DFT (r2SCAN) predicts that Ir in Fm-3m (in biaxial tension in (110), equal strains in the plane, free along its normal) (remark: past the first instability in r2SCAN) has a normal stress σ along the in-plane [001] direction at the highest point of the stress-strain curve (σ > 0 in tension) of 51.9 GPa, a tension-positive in-plane direct stress at right angles to [001] at the highest stress reached of 50.1 GPa, a shortest Ir–Ir bond length at peak stress among bonds present in the unstrained crystal of 2.57 angstrom and a largest separation of initially neighboring iridium atoms at the highest stress reached of 3.10 angstrom. DFT (r2SCAN) gives indium monophosphide (InP) in F$\bar{4}$3m (in biaxial tension in (111), equal strains in the plane, free along its normal) a normal stress σ along the in-plane [1$\bar{1}$0] direction at the highest point of the stress-strain curve (σ > 0 in tension) of 12.1 GPa, a tension-positive in-plane direct stress at right angles to [1$\bar{1}$0] at the highest stress reached of 12.1 GPa, a shortest In–P bond length at peak stress among bonds present in the unstrained crystal of 2.54 angstrom and a d$_{max}$(In–P) at peak stress over pairs that are neighbors at zero strain of 2.95 angstrom. DFT (r2SCAN) predicts that gallium sesquioxide (Ga$_2$O$_3$) in C2/m (β-gallia-type structure, axes b < c < a, β = 104°, in biaxial tension in (001), equal strains in the plane, free along its normal) (remark: past the first instability in r2SCAN) has a normal stress σ along the in-plane [010] direction at the highest point of the stress-strain curve (σ > 0 in tension) of 33.8 GPa, a tension-positive in-plane direct stress at right angles to [010] at the highest stress reached of 21.5 GPa, a shortest Ga–O bond length at peak stress among bonds present in the unstrained crystal of 1.84 angstrom and a d$_{max}$(Ga–O) at peak stress over pairs that are neighbors at zero strain of 2.27 angstrom. DFT (r2SCAN) gives aluminum(III) oxide (Al$_2$O$_3$) in R$\bar{3}$c (corundum-type structure, in uniaxial strain normal to (0001), lateral lattice held) (remark: past the first instability in r2SCAN) a normal stress σ along the in-plane [2$\bar{1}$$\bar{1}$0] direction at the highest point of the stress-strain curve (σ > 0 in tension) of 7.75 GPa, a tension-positive in-plane direct stress at right angles to [2$\bar{1}$$\bar{1}$0] at the highest stress reached of 7.75 GPa, a shortest Al–O bond length at peak stress among bonds present in the unstrained crystal of 1.89 angstrom and a d$_{max}$(Al–O) at peak stress over pairs that are neighbors at zero strain of 2.19 angstrom.